DFT results

r2SCAN run on Ag₂Zn₃O₄ in No. 156 finished: formation enthalpy = -1.04 eV atom⁻¹